DFT results

formula, symmetry, system, functional, remark, frequency of the lowest Γ-point optical mode (negative values denote imaginary frequencies) [1/cm]
SrFeOTe, "Cmcm, orthorhombic", -, CHGNet 0.3.0 (machine-learned potential), doubtful: it relaxed to a cell whose proportions differ from the given one's by over 8%, 23.92
Pb2Zn2TeSe3, Fmm2, -, PET-OMat-S (machine-learned potential), -, 38.91
PbSe (lead selenide), -, "2D form, uniaxial ΔL/L0 = -0.5% along the in-plane direction orthogonal to a shortest lattice vector", PBEsol, -, 36.03
NaAuAs, P63/mmc, -, PET-MAD-S 1.6 (machine-learned potential), -, 23.38